Computed values

Within r2SCAN+rVV10, AlMe3 adsorbed on fluorinated monoclinic HfO2(-111), with 18.3 F per nm² (coverage 0.76 per nm², intact) (remark: partly dissociated, with a bond stretched by over 18%; the surface is metastable, as it has a lower form; at best metastable, as a reacted form is lower in r2SCAN+rVV10; a bond of the surface opens) is found to have a shortest bond from adsorbate C to surface Hf of 2.31 Å, a shortest bond from adsorbate Al to surface F of 1.82 Å and a largest change in Al-C bond length on adsorption of 0.444 Å.